GdInWO6 (Pna21)
functional: Meep, on r²SCAN with the gap of HSE06
wire-grid extinction ratio at 193 nm: 33.8 dB
wire-grid transmittance at 193 nm: 28 %

AlH12IrY2 (I-42d)
functional: Meep, on r²SCAN with the gap of HSE06
wire-grid extinction ratio at 193 nm: 32.5 dB
wire-grid transmittance at 193 nm: 26 %

Ca3Gd4NaNbO28Ta4Ti3 (P1)
functional: Meep, on r²SCAN with the gap of HSE06
wire-grid extinction ratio at 193 nm: 23.9 dB
wire-grid transmittance at 193 nm: 30 %

columbite-type O6V2Zn
functional: Meep, on r²SCAN+U with the gap of HSE06
wire-grid extinction ratio at 193 nm: 29.3 dB
wire-grid transmittance at 193 nm: 28 %

Al7Ga3Se15 (Cc)
functional: Meep, on r²SCAN with the gap of HSE06
wire-grid extinction ratio at 193 nm: 31.1 dB
wire-grid transmittance at 193 nm: 25 %

CuNbO3 (R3c)
functional: Meep, on r²SCAN+U with the gap of HSE06
wire-grid extinction ratio at 193 nm: 34.7 dB
wire-grid transmittance at 193 nm: 25 %

monoclinic AlNbO4, gap: HSE06, wavelength: 193, period: 100, width: 30, height: 150
functional: an index that was given by hand
remark: with an index that was given by hand
wire-grid extinction ratio at 193 nm: 62.9 dB
wire-grid transmittance at 193 nm: 28 %
film's refractive index n at 193 nm: 2.21
film's extinction coefficient k at 193 nm: 1.18

CoFe2SSe2 (Pmmn)
functional: Meep, on r²SCAN with the gap of HSE06
wire-grid extinction ratio at 193 nm: 30.3 dB
wire-grid transmittance at 193 nm: 31 %